Computed values

| compound | system | method | remark | result |
|---|---|---|---|---|
| amorphous InGaZnO4 (cooled at 270 K/ps) | Zn atom (neighbours O at 1.88, 1.94 and 2.11 Å; H at 1.67 Å; nearest metal In at 2.98 Å; 1.67 Å from the defect) at interstitial H (charge -1; as H on metal; nearest metals Zn at 1.7 Å, In at 1.8 Å, Ga at 3.0 Å, Zn at 3.0 Å and Ga at 3.5 Å) | LAK on r2SCAN geometries | such values missed their lab check; a learned potential made the glass; usually not the lowest form at this charge | ⁶⁷Zn NQCC (C_Q) 25.1 MHz; asymmetry parameter of the nuclear quadrupole interaction 0.77 |
| clean C54-TiSi$_2$(001) slab | surface Ti atom (bonded to 7 Si, and to O of the adsorbate; 0.1 Å above the adsorbate-free surface's top heavy atom; one of 2 alike) beside intact adsorbed RuO4, at a coverage of 0.64/nm² | PBEsol ΔSCF on r2SCAN+rVV10 geometries | its lab check passed, but had no case like this; the thin slab distorts; the surface is metastable, as it has a lower form; partly dissociated, with a bond stretched by over 18%; its calibration, in a metal, may not carry over; at best metastable, as a reacted form is lower; a bond of the surface opens | titanium 2p3/2 electron binding energy below the Fermi level after calibration against a single experimental peak 454.11 eV |
| O vacancy with added N near the interface of monoclinic HfO2(001) on amorphous SiO2 | at a depth of 0.2 Å in monoclinic HfO$_2$ from interface 1 | TASK | one site in one model; a metastable level in HSE06; includes a wider rearrangement of the stack; the same calculation in HSE06 missed its lab check | ε(+1/0) − E$_{VBM}$ (monoclinic HfO$_2$) 2.67 eV |
| the reaction CH3CH(CH3)CH2CH(CH3)CH3* → CH3CH(CH3)CH2C(CH3)CH3* + H* on Ru(0001) | - | r2SCAN+rVV10//rev-vdW-DF2 | the same calculation in rev-vdW-DF2 missed its lab check | E$_a$ from the adsorbed reactant 0.77 eV; apparent activation barrier, referenced to the gas-phase reactant -0.20 eV |
| geminal-silanol-terminated α-quartz SiO$_2$(0001) (9.7 OH nm⁻²) | etch step (*O)SiF3 + COF2(g) → *OCOF + SiF4(g) (COF2 breaking the last Si-O back bond; once the site has reacted with 1 HF), 1.44 nm² surface cell | r2SCAN+rVV10 | not checked against measurements; includes a rearrangement after desorption | E$_{des}$ of the gaseous product -0.07 eV |
| electron-impact fragmentation of ReOF gas into the cation ReO⁺ and the atomic anion F⁻ | - | ωB97M-V//ωB97X-D3(BJ) | not checked against measurements; a ground state's spin is unsure | thermochemical reaction threshold ΔE(0 K) 11.17 eV |
| amorphous sp²-bonded BN | reaction B-N + HF → B-F + H-N of one molecule with one B-N bond, mean over 3 typical bonds | PBE0-D3(BJ) on r2SCAN+rVV10 geometries | the same calculation in r2SCAN+rVV10 missed its lab check on reaction energies; the glass is a bond-switching model; many such bonds gave no path; at some sites the attacked bond doesn't fully break | net reaction energy E$_{rxn}$ (reference: molecule in vacuum and empty glass matrix, negative values favorable) -0.66 eV |
| the gas-phase reaction S(OtBu)2 → S(OH)(OtBu) + Me2C=CH2 | - | ωB97M-V//PBE0-D3(BJ) | not checked against measurements | Δ‡H at 298 K (one step) 217.3 kJ/mol; ΔG‡ (298 K, 1 bar), one step 212 kJ/mol; ΔG‡ (500 K, 1 bar), one step 208 kJ/mol; ΔG‡ (700 K, 1 bar), one step 205 kJ/mol |
| dissociation of Al(iPr-AMD)(C$_2$H$_5$)$_2$* into Al(C$_2$H$_5$)$_2$* and iPr-AMD* on the Al/Co-terminated CoAl(110) surface | iPr-amd: N,N'-diisopropylacetamidinate | harmonic transition-state theory on optB88-vdW//rev-vdW-DF2 | the same calculation in rev-vdW-DF2 missed its lab check on barriers | log10(k$_1$/s⁻¹), forward step, T = 200 °C 12.6; log10(k$_1$/s⁻¹), forward step, T = 300 °C 12.7; log10(k$_1$/s⁻¹), forward step, T = 400 °C 12.8; log10(k$_{rev}$/s⁻¹) at 300 °C, per site at unit coverages 10.5; log10 of the reactive sticking coefficient at 300 °C 0.0 |
| interstitial C at the Σ9 (221)[1-10] symmetric tilt grain boundary in CsCl-type NiAl | one solute atom per 0.74 nm² | GGA-PBEsol | not checked against measurements; the cut leaves faces that lie above the crystal's plain ones | Δ(2γ_int) per solute atom in the Rice-Wang model, solute at its most stable site on either fracture surface (negative = embrittling) -1.28 eV |
| Sc(C$_2$H$_5$)Br$_2$* fragmentation step giving ScBr$_2$* + C$_2$H$_5$* on an Al$_3$Sc(111) slab with an Al/Sc mixed termination | - | r2SCAN+rVV10//rev-vdW-DF2 | the same calculation in rev-vdW-DF2 missed its lab check | E$_a$ from the adsorbed reactant 0.58 eV |
| amorphous In-Ga-Zn oxide (In:Ga:Zn = 1:4:1) | Ga atom (neighbours O at 1.81, 1.81 and 1.86 Å; nearest metal In at 2.83 Å; 3.08 Å from the defect) at an O vacancy holding one H (charge 0; as H on metal; the missing O was bonded to 3 Ga; nearest metals Ga at 1.8 Å, Ga at 2.0 Å, Ga at 2.3 Å, In at 2.9 Å and Zn at 3.1 Å) | LAK on r2SCAN geometries | a learned potential made the glass; the structure isn't a minimum in HSE06; this form is never the stable one in HSE06 | spin-up minus spin-down s-electron count in the atomic PAW sphere 0.013 electrons; n$_p$↑ − n$_p$↓ within the atomic PAW sphere 0.040 electrons; l = 2 spin population in the atom's PAW augmentation sphere 0.016 electrons |